Calculations on an In atom (bonded to 5 O; to 6 O without the defect; 2.28 Å from the defect) at an O vacancy (charge 0; the missing O was bonded to 4 In; nearest metals In at 1.9 Å, In at 1.9 Å, In at 2.3 Å, In at 2.4 Å and In at 3.8 Å) in a-In-Zn-O (cation ratio In:Zn = 5:1) with HSE06 on r2SCAN geometries (remark: such values missed their lab check, which had only other elements; a learned potential made the glass; it may ionize in a larger cell) yield a quadrupole coupling C_Q of ¹¹⁵In of 285 MHz.